Simulation summary

crystal	space group	case	functional	remark	result
Hf2ZrNbO8	P-4m2	under uniaxial strain of -0.75% in the [110] direction	DFT-r2SCAN	doubtful: the average over energy may be far from the value at the Fermi level itself, and can even change the other way	density of states within about 0.4 eV of the Fermi level 0.259 states/eV per atom
NbWSSe3	P3m1	-	DFT (LDA)	-	density of states within about 0.4 eV of the Fermi level 0.419 states/eV per atom
Si2CGe	Cm	-1% biaxial strain parallel to (001)	DFT-PBEsol	-	density of states within about 0.4 eV of the Fermi level 0.145 states/eV per atom; energy relative to the unstrained cell 2.382 meV/atom; mean in-plane stress, positive in tension -2.295 GPa
Ta4WTiC6	C2/m	+2.4% biaxial strain parallel to (100)	DFT-PBE	-	density of states within about 0.4 eV of the Fermi level 0.349 states/eV per atom; energy relative to the unstrained cell 22.63 meV/atom; mean in-plane stress, positive in tension 13.59 GPa
W3HfS8	P-6m2	-	r²SCAN+rVV10	-	density of states within about 0.4 eV of the Fermi level 0.093 states/eV per atom
Ta3Ti5Si8	Pmm2	-	DFT-r2SCAN	-	density of states within about 0.4 eV of the Fermi level 0.537 states/eV per atom
Fe3Au3O8	R32	-3% biaxial strain in the (0001) plane	TPSS	-	density of states within about 0.4 eV of the Fermi level 0.488 states/eV per atom; spin polarisation near the Fermi level -55.32 %; largest spin moment on one atom 2.416 μB
CeYCo6B4	P6/mmm	+3% biaxial strain parallel to (0001)	DFT-r2SCAN	-	density of states within about 0.4 eV of the Fermi level 0.621 states/eV per atom; mean in-plane stress, positive in tension 9.522 GPa
Sn2GeSi	Cm	under uniaxial strain of +1.6% in the [100] direction	DFT-PBE	-	density of states within about 0.4 eV of the Fermi level 0.076 states/eV per atom; energy relative to the unstrained cell 1.806 meV/atom; uniaxial stress, positive in tension 1.348 GPa
Ti3W2Al11	P4mm	-2.4% [110] uniaxial strain, lateral dimensions fixed	DFT-PBEsol	-	density of states within about 0.4 eV of the Fermi level 0.393 states/eV per atom; energy relative to the unstrained cell 8.878 meV/atom; uniaxial stress, positive in tension -7.984 GPa
Ti3NbO8	P2/m	-	DFT-PBE	doubtful	density of states within about 0.4 eV of the Fermi level 0.335 states/eV per atom
Mo2WSe9	P-3m1	-	DFT-r2SCAN	-	density of states within about 0.4 eV of the Fermi level 0.763 states/eV per atom